Computed values

BiSbSTeSe (space group Cm); HSE06@PBE; calculated band-gap energy 0.60 eV
trigonal RbGeO$_{6}$I (space group P312, No. 149), neutral Ge self-interstitial (Ge$_\text{i}$), 27-atom simulation cell; HISS+SOC; calculated largest spacing between adjacent energy levels near the Fermi level 4.050 eV; calculated gap between the highest occupied and lowest unoccupied levels 4.050 eV
monoclinic Ba-Pd-Ag compound Ba$_{3}$Pd$_{7}$Ag$_{2}$ (space group C2/m, No. 12), Zn substituting for Ag (ZnAg), 1-in-6 replacement; r²SCAN; a 9.833 Å; b-axis lattice constant 5.676 Å; c lattice constant 9.545 Å; average nearest-neighbor distance at the 6-coordinate dopant site 2.656 Å; volume change per atom -0.420 %
rhombohedral Fe-Ni compound Fe$_{3}$Ni (space group R$\bar{3}$m, No. 166), (0001) facet, d$_{slab}$ = 6.5 Å; r2SCAN+rVV10; work function 3.93 eV
Sc3Ru2Al (space group P4/mmm), (110) surface, 6.9 Å film; SOGGA; calculated band-gap energy 0.00 eV
Ca8PdAu5 (space group I-4), neutral H interstitial, 28-atom cell, from the pure elements; PBEsol; formation energy E$_{f}$ -0.34 eV
FeCoPt (space group P-6m2), (11-20) surface, 4.1 Å film; EAM (force field); surface energy σ 2.32 J m-2
monoclinic scandium vanadium oxide Sc$_{2}$V$_{2}$O$_{7}$ (space group C2/m, No. 12), (010) facet, d$_{slab}$ = 4.4 Å; r²SCAN; EA 2.69 eV
rhombohedral Ca$_{2}$AsI (space group R$\bar{3}$m, No. 166), (11$\bar{2}$0) facet, d$_{slab}$ = 10.8 Å; HISS+SOC; calculated band-gap energy 1.94 eV
Ta7Cr6 (space group R-3m); PBEsol; bulk modulus B$_{0}$ 237 GPa
tetragonal La-Pt-Pd-Ga compound LaPtPdGa$_{2}$ (space group P4/nmm, No. 129), (100) facet, d$_{slab}$ = 6.5 Å; r²SCAN; work function 3.81 eV
BaMgZn2Ga2 (space group P-3m1), (11-20) surface, 8.8 Å film; rev-vdW-DF2; work function 3.63 eV
Ge-III, substitutional Cr atom (CrGe) (site 1 of 2), 1-in-48 replacement; LDA (remark: doubtful: the run may have ended in a false, metastable or unconverged electronic or spin state); calculated gap between the highest occupied and lowest unoccupied levels 0.000 eV
WMoCrC3 (space group P3m1), (11-20) surface, 7.1 Å film; r²SCAN; average nearest-neighbor distance 2.032 Å; geometric slab thickness excluding atomic radii 5.629 Å; minimum interatomic distance 1.888 Å
Pb4SSeTe2 (space group Pm), neutral Pb vacancy (next to 1 S), 32-atom cell; r²SCAN (remark: doubtful: the result may have an error that comes from the set-up or the analysis); average outward displacement of the defect's nearest neighbors 0.361 Å
monoclinic sodium gallium arsenide NaGaAs (space group C2/m, No. 12), (001) facet, d$_{slab}$ = 7.1 Å; r²SCAN; VBM depth below vacuum 3.19 eV